Calculated properties

Within TASK, gallium substituting for hafnium near the interface of amorphous HfO2 on amorphous InGaZnO4 (at a depth of 1.7 Å in amorphous HfO2 from interface 2, 6-fold coordinated by O) (remark: one site in one model; shallow levels aren't counted) is found to have a stable charge state at the a-InGaZnO4 VBM of 1 e and a stable charge state with the Fermi level at the conduction band minimum of a-InGaZnO4 of -1 e.
a near-interfacial (V_O + NH) defect in a-SiO2/a-InGaZnO4 heterostructure model 2 (0.5 Å from interface 1 on the amorphous InGaZnO4 side) was studied in HISS (remark: one site in one model; shallow levels aren't counted; the passivant doesn't stay bonded at the defect; includes a wider rearrangement of the stack; a more oxidized form may be more stable; a charge that is stable in HSE06 wasn't tried in r2SCAN), where its stable charge state at the a-InGaZnO4 VBM equals 6 e.
Within r²SCAN, O-site N with added H close to the a-Al2O3/a-InGaZnO4 interface (2.5 Å from interface 1 on the amorphous InGaZnO4 side) (remark: one site in one model; shallow levels aren't counted; the passivant doesn't stay bonded at the defect; includes a wider rearrangement of the stack; a more oxidized form may be more stable) is found to have a stable charge state at the a-InGaZnO4 VBM of 6 e.